DFT results

| compound | space group | system | method | result |
|---|---|---|---|---|
| CoTeI | Pmmn | 2D sheet, 1L | DFT (r2SCAN) | work function Φ 5.25 eV |
| TiCo6Al5 | Cmmm | neutral vacant aluminum site (VAl) (site 2 of 3), 36-atom supercell, referenced to the pure elements | DFT (PBEsol) | defect formation energy 3.24 eV |